{"formula": "Si(111), with one H on each top Si atom", "case": "band of the bend of SiH bonded to three Si (2 modes per cell) at the reacting site before the step Si-H* + HfCl4 → Si-HfCl3* + HCl, 1.2 nm² cell", "xc": "rev-vdW-DF2", "remark": "not checked against measurements", "infrared intensity per cell for polarization perpendicular to the surface [km/mol]": 0.0}
{"formula": "2×1-reconstructed (100) face of germanium with each row consisting of identically oriented OH–Ge–Ge–H dimers", "case": "band of the antisymmetric C-H stretch of CH3 bonded to N (the lower in wavenumber of 2 such; 9 modes per cell) at the reacting site after the step O-H* + Hf(NMe2)4 → O-Hf(NMe2)3* + HNMe2, A_cell = 1.3 nm²", "xc": "DFT-PBEsol", "remark": "not checked against measurements; the product may have lower forms; rough, from few k-points", "IR intensity per cell summed over both in-plane directions [km/mol]": 400}